orthorhombic TiW in Cmme
functional: PET-OMat-S (machine-learned potential)
volume per atom: 16.5 Å³/atom

rhombohedral CsRb2Ag3As2 in R-3m
functional: rSCAN
volume per atom: 30.9 Å³/atom